Calculations on a Hf monovacancy in ferroelectric orthorhombic HfO2 (total magnetization (μB): 0 for q = -2, 1 for q = -3, metastable minimum for q = -3) with HSE (remark: a lower electronic state was found; one charge is never the lowest (negative U); from an extrapolated curve; such values missed their lab check) yield a ΔE_rel at q = -3, initial geometry q = -2 of 4.57 eV. With DD-r²SCAN, we obtain for the complex formed by Sn replacing Si and an O monovacancy in low quartz (SiO2) (total spin moment of 0 μB in the 0 charge state and 1 μB in the -1 charge state) (remark: such values missed their lab check) a ΔE_rel at q = 0, initial geometry q = -1 of 1.80 eV, a Huang–Rhys factor in charge state 0, starting from the geometry of charge state -1 of 79, a ħΩ (charge 0, 0/-1 configuration coordinate) of 19 meV, a ΔE_rel at q = -1, initial geometry q = 0 of 1.95 eV, a Huang–Rhys factor in charge state -1, starting from the geometry of charge state 0 of 77 and a ħΩ (charge -1, 0/-1 configuration coordinate) of 22 meV. Calculations on interstitial Mo in diamond cubic Si (Fd-3m) (net spin 1 μB at charge +1 and 0 μB at charge 0) with HISS (remark: such values missed their lab check) yield a ΔE_rel at q = +1, initial geometry q = 0 of 0.10 eV, a Huang–Rhys factor in charge state +1, starting from the geometry of charge state 0 of 3.7, a ħΩ (charge +1, +1/0 configuration coordinate) of 26 meV, a ΔE_rel at q = 0, initial geometry q = +1 of 0.09 eV, a Huang–Rhys factor in charge state 0, starting from the geometry of charge state +1 of 3.4 and a ħΩ (charge 0, +1/0 configuration coordinate) of 28 meV. With r²SCAN, we obtain for an O interstitial in InGaZnO4 (P2/m) (ordered cations, spin moment of 1 μB in the +1 charge state and 0 μB in the 0 charge state) (remark: one charge would lose its carrier to a band; from an extrapolated curve; such values missed their lab check) a ΔE_rel at q = +1, initial geometry q = 0 of 0.83 eV and a Huang–Rhys factor in charge state +1, starting from the geometry of charge state 0 of 29. Calculations on Rh replacing Si in beta-Si3N4 (total spin moment of 1 μB in the 0 charge state and 2 μB in the -1 charge state) with DD-r²SCAN (remark: such values missed their lab check) yield a ΔE_rel at q = 0, initial geometry q = -1 of 0.73 eV, a Huang–Rhys factor in charge state 0, starting from the geometry of charge state -1 of 13, a ħΩ (charge 0, 0/-1 configuration coordinate) of 45 meV, a ΔE_rel at q = -1, initial geometry q = 0 of 0.77 eV, a Huang–Rhys factor in charge state -1, starting from the geometry of charge state 0 of 14 and a ħΩ (charge -1, 0/-1 configuration coordinate) of 45 meV. With HISS, we obtain for a Ga monovacancy in monoclinic Ga2O3 (gallium site having 4 oxygen neighbours, mean distance 1.84 Å, excess of spin-up over spin-down worth 1 μB at charge -2 and 0 μB at charge -3, charge -3 relaxed to a metastable form) (remark: one charge is never the lowest (negative U); an unsure charge correction; such values missed their lab check) a ΔE_rel at q = -2, initial geometry q = -3 of 1.40 eV, a Huang–Rhys factor in charge state -2, starting from the geometry of charge state -3 of 33, a ħΩ (charge -2, -2/-3 configuration coordinate) of 37 meV, a ΔE_rel at q = -3, initial geometry q = -2 of 1.43 eV, a Huang–Rhys factor in charge state -3, starting from the geometry of charge state -2 of 32 and a ħΩ (charge -3, -2/-3 configuration coordinate) of 41 meV. Calculations on Ni replacing Ga in zinc-blende GaAs (F-43m) (total spin moment of 3 μB in the 0 charge state and 2 μB in the -1 charge state) with HSE (remark: from an extrapolated curve; such values missed their lab check) yield a ΔE_rel at q = -1, initial geometry q = 0 of 0.15 eV and a Huang–Rhys factor in charge state -1, starting from the geometry of charge state 0 of 12. With r²SCAN, we obtain for Mo on Ga's site in wurtzite GaN (P63mc) (net spin 0 μB at charge +3 and 1 μB at charge +2) (remark: such values missed their lab check) a ΔE_rel at q = +3, initial geometry q = +2 of 0.55 eV, a Huang–Rhys factor in charge state +3, starting from the geometry of charge state +2 of 9.6, a ħΩ (charge +3, +3/+2 configuration coordinate) of 50 meV, a ΔE_rel at q = +2, initial geometry q = +3 of 0.56 eV, a Huang–Rhys factor in charge state +2, starting from the geometry of charge state +3 of 10 and a ħΩ (charge +2, +3/+2 configuration coordinate) of 50 meV. Calculations on Os on Al's site in alpha-Al2O3 (R-3c) (net spin 2 μB at charge +1 and 1 μB at charge 0) with HISS (remark: such values missed their lab check) yield a ΔE_rel at q = +1, initial geometry q = 0 of 1.10 eV, a Huang–Rhys factor in charge state +1, starting from the geometry of charge state 0 of 12, a ħΩ (charge +1, +1/0 configuration coordinate) of 80 meV, a ΔE_rel at q = 0, initial geometry q = +1 of 1.12 eV, a Huang–Rhys factor in charge state 0, starting from the geometry of charge state +1 of 13 and a ħΩ (charge 0, +1/0 configuration coordinate) of 79 meV. Calculations on a Mo monovacancy in 2H-MoS2 (total spin moment of 0 μB in the 0 charge state and 1 μB in the -1 charge state) with DD-r²SCAN (remark: the spin is unsure; may be a broken-symmetry spin state; such values missed their lab check) yield a ΔE_rel at q = 0, initial geometry q = -1 of 0.02 eV, a Huang–Rhys factor in charge state 0, starting from the geometry of charge state -1 of 0.72, a ħΩ (charge 0, 0/-1 configuration coordinate) of 26 meV, a ΔE_rel at q = -1, initial geometry q = 0 of 0.02 eV, a Huang–Rhys factor in charge state -1, starting from the geometry of charge state 0 of 0.75 and a ħΩ (charge -1, 0/-1 configuration coordinate) of 27 meV. Calculations on the complex formed by a substitutional C atom and a H interstitial in Ge-I (total magnetization (μB): 1 for q = 0, 0 for q = -1, metastable minimum for q = -1) with HISS (remark: such values missed their lab check) yield a ΔE_rel at q = 0, initial geometry q = -1 of 0.29 eV, a Huang–Rhys factor in charge state 0, starting from the geometry of charge state -1 of 21, a ħΩ (charge 0, 0/-1 configuration coordinate) of 14 meV, a ΔE_rel at q = -1, initial geometry q = 0 of 0.24 eV, a Huang–Rhys factor in charge state -1, starting from the geometry of charge state 0 of 16 and a ħΩ (charge -1, 0/-1 configuration coordinate) of 15 meV. Calculations on Pd replacing Zn in wurtzite ZnO (total spin moment of 2 μB in the 0 charge state and 1 μB in the -1 charge state) with HSE (remark: such values missed their lab check) yield a ΔE_rel at q = 0, initial geometry q = -1 of 1.12 eV, a Huang–Rhys factor in charge state 0, starting from the geometry of charge state -1 of 41, a ħΩ (charge 0, 0/-1 configuration coordinate) of 24 meV, a ħΩ (charge -1, 0/-1 configuration coordinate) of 18 meV and an emission linewidth at 0 K for hole capture by the -1 charge state of 0.40 eV.